Simulation summary

tetragonal SnSi2 [I-4m2, #119], +1% biaxial strain parallel to (001)
functional: DFT-HSE06
calculated Eg: 0.80 eV